PBEsol run on HfZrAg2, (110) surface slab, approximately 7 Å thick, with Ti on the outermost Zr sites finished: work function φ = 4.11 eV
HSE06 run on orthorhombic Ti4Nb3Pd (Pmmm), neutral Pd vacancy defect (VPd), calculated in a cell of 32 atoms finished: density of states within about 0.4 eV of the Fermi energy = 1.158 states/eV per atom
PBEsol run on BaZrN2, (100) surface slab, ca. 10 Å thick finished: calculated bandgap = 1.32 eV
rev-vdW-DF2 run on Bi2Te2O (C2/m) finished: K_0 = 35 GPa
SevenNet-0 (machine-learned potential) run on tetragonal BaCuSF (P4/nmm) finished: formation enthalpy = -2.05 eV atom⁻¹
r2SCAN+SOC run on tetragonal BaIrPdIn2 (P4/nmm), (100) surface plane, 4.7 Å slab finished: calculated bandgap = 0.00 eV
PBEsol run on ceria (CeO2) (Fm-3m), Si dopant on an O site (SiO), substitution level 1/32 finished: average nearest-neighbor distance at the 4-coordinate dopant site = 1.918 Å, relative change in mean atomic volume = 4.885 %
r²SCAN run on Sc8Ta (I4/mmm), neutral Sc interstitial, 27-atom cell, Ta-rich finished: formation enthalpy = 2.33 eV